Formula, Space group, Case, Theory, Remark, Result
B20 nickel monosilicide, -, -, GGA-PBEsol, -, density of states within about 0.4 eV of the Fermi level 0.358 states/eV per atom
ReSSe, -, sheet, LDA, -, density of states within about 0.4 eV of the Fermi level 0.542 states/eV per atom
ordered TaSi0.5Ge0.5, Pmm2, "neutral v(Ta) (next to 4 Ge, 2 Si and 6 Ta), 32-atom cell", BLYP, -, density of states within about 0.4 eV of the Fermi level 0.524 states/eV per atom
β-titanium trichloride, -, "Zr(Ti), 25% Zr", LDA, doubtful, density of states within about 0.4 eV of the Fermi level 0.435 states/eV per atom
Ta5NbC3, Cm, "substitutional vanadium on the Ta site (site 1 of 5), 20% V", GGA-PBE, -, density of states within about 0.4 eV of the Fermi level 0.392 states/eV per atom
ordered Sn0.5Ge0.5Se2, P2/m, "Sb(Se) (next to 2 Ge and 1 Sn), 1 in 16", r2SCAN+D3(BJ), -, density of states within about 0.4 eV of the Fermi level 0.290 states/eV per atom
NbMo3Se8, Pmm2, -, r²SCAN, doubtful, density of states within about 0.4 eV of the Fermi level 0.256 states/eV per atom
tetrapalladium sulfide, P-42_1c, "Se(S), 1 in 8", GGA-PBE, -, density of states within about 0.4 eV of the Fermi level 0.618 states/eV per atom
Al4B4N7As, Pm, "C(N) (site 2 of 7), 14.3% C", optB88-vdW, -, density of states within about 0.4 eV of the Fermi level 0.031 states/eV per atom
Ga5N2P2As, R3m, -, LDA, -, density of states within about 0.4 eV of the Fermi level 0.067 states/eV per atom
Cu, Fm-3m, "Ni substituting for Cu, 1 in 27", GGA-PBEsol, -, density of states within about 0.4 eV of the Fermi level 0.297 states/eV per atom
HfTi2TaSi8, Pm, "Mg(Ti) (site 2 of 2), 1 in 4", optB88-vdW, -, density of states within about 0.4 eV of the Fermi level 0.314 states/eV per atom
MoNbTe4, P-6m2, "W(Mo), 1 in 4", r²SCAN, -, density of states within about 0.4 eV of the Fermi level 0.415 states/eV per atom
TiNbGe2, Cmmm, "Ta(Ti), 25% Ta", AM05, -, density of states within about 0.4 eV of the Fermi level 0.537 states/eV per atom
cubic perovskite lanthanum titanium trioxide, -, -, r²SCAN, -, density of states within about 0.4 eV of the Fermi level 0.452 states/eV per atom
GaBBi2, P3m1, "neutral B vacancy, 36-atom cell", GGA-PBEsol, -, density of states within about 0.4 eV of the Fermi level 0.240 states/eV per atom
Ta3TiC4, Pm-3m, "Nb substituting for Ti, 1 in 4", r²SCAN, doubtful, density of states within about 0.4 eV of the Fermi level 0.325 states/eV per atom
ordered W0.5Mo0.5Si2, Cmme, "neutral Mo(W), 36-atom cell", r²SCAN, -, density of states within about 0.4 eV of the Fermi level 0.090 states/eV per atom
Ge2Si4C, Cm, "Ga(Ge) (next to 2 Ge and 2 Si), 12.5% Ga", GFN1-xTB (tight binding), -, density of states within about 0.4 eV of the Fermi level 0.143 states/eV per atom
TaMoS4, P-6m2, "neutral v(Mo), under +1% of biaxial strain in the (0001) plane, 24-atom cell", optB88-vdW, doubtful, density of states within about 0.4 eV of the Fermi level 0.701 states/eV per atom
WGeSi, C2/m, "neutral Si(Ge), 36-atom cell", GGA-PBEsol, -, density of states within about 0.4 eV of the Fermi level 0.195 states/eV per atom
Pt5Au3, I4/mmm, "neutral Pt(Au) (next to 4 Au and 8 Pt), 32-atom cell", GGA-PBE, -, density of states within about 0.4 eV of the Fermi level 0.978 states/eV per atom
W2NbCrN4, P3m1, "S(N) (site 6 of 8), 12.5% S", r2SCAN+rVV10, -, density of states within about 0.4 eV of the Fermi level 0.516 states/eV per atom
Zr6FeTeS, P-6, -, LAK, -, density of states within about 0.4 eV of the Fermi level 0.759 states/eV per atom; energy of mixing from Zr6FeTe2 and Zr6FeS2 in the P-62m structure 4.997 meV/atom
γ-zirconium monohydride, P4_2/mmc, -, GGA-PBEsol, -, density of states within about 0.4 eV of the Fermi level 0.555 states/eV per atom
Si4CGe3, Amm2, "neutral C(Si) (next to 2 C), 32-atom cell", r²SCAN, -, density of states within about 0.4 eV of the Fermi level 0.221 states/eV per atom
tungsten mononitride, P6_3mc, -, GGA-PBEsol, -, density of states within about 0.4 eV of the Fermi level 0.658 states/eV per atom
NbTi3O8, Cmmm, "In(Ti) (site 2 of 2), 1 in 6", GGA-PBEsol, -, density of states within about 0.4 eV of the Fermi level 0.386 states/eV per atom
LiRh2Si2, P4/mbm, "neutral Li(Si), 30-atom cell", r²SCAN, -, density of states within about 0.4 eV of the Fermi level 0.228 states/eV per atom
SnSi2Ge3, P3m1, "Bi substituting for Ge (next to 4 Si), 1 in 12", GGA-PBEsol, -, density of states within about 0.4 eV of the Fermi level 0.160 states/eV per atom
Nb2CuAl, Pmmm, "Zn(Cu), under +1% of biaxial strain in the (001) plane ({100} on the underlying tetragonal axes), 12.5% Zn", optB88-vdW, -, density of states within about 0.4 eV of the Fermi level 0.641 states/eV per atom
Hf4WC5, R-3m, "Ta(Hf) (site 1 of 2), 1 in 12", GGA-PBE, -, density of states within about 0.4 eV of the Fermi level 0.184 states/eV per atom